Simulation summary

reaction Ru(PhEt)(chd)* + O* → Ru(chd)* + cyclo[C(CH2CH3)CH(O)CHCHCHCH]* on Ru(10-11), PhEt: ethylbenzene, chd: 1,3-cyclohexadiene by harmonic transition-state theory on RPBE//rev-vdW-DF2 (remark: an adsorbed state has a lower form, perhaps behind a barrier; a lower path, on which other bonds change too, may exist; only an estimate, as no saddle converged) => log₁₀(k1/s⁻¹), forward step, per site with θ = 1 for each adsorbed reactant, T = 200 °C -1.8, log₁₀(k1/s⁻¹), forward step, per site with θ = 1 for each adsorbed reactant, T = 300 °C 0.9, log₁₀(k1/s⁻¹), forward step, per site with θ = 1 for each adsorbed reactant, T = 400 °C 2.8
α-alumina, Ca-Ga pair (CaAl–GaAl), charge 0, spin 1/2, about C1 symmetry, nucleus: Al with 6 O at 1.81 to 2.03 Å, 2.0 Å from the atom with the most spin by r²SCAN on HSE06 geometries => ²⁷Al nuclear quadrupole coupling constant (NQCC) 4.80 MHz, local spin population from Voronoi analysis -0.007 electrons
otherwise clean Ge(001)-2×1, strained by −1.5% in its plane, reaction SiH2Cl* → SiH2* + Cl* (decomposition of an adsorbed fragment; the group's Cl moves to a surface Ge atom that is three or more bonds from its site, and its Si atom bonds to a surface Ge atom that is two bonds from its site) at the two atoms of one dimer (Ge-SiH2Cl and Ge-Cl), 2.48 nm² cell by r²SCAN+rVV10 (remark: not checked against measurements; the reference surface relaxed to a lower form) => reaction energy into the product at the optimal site identified -0.02 eV
interstitial F in amorphous In-Ga oxide (In:Ga = 3:1), mean over sites by DFT-HSE06 (remark: a learned potential made the glass; not checked against measurements; a lower hop is often missed; one hop doesn't show how mobile it is) => lowest single-hop migration barrier of F, charge -1 0.93 eV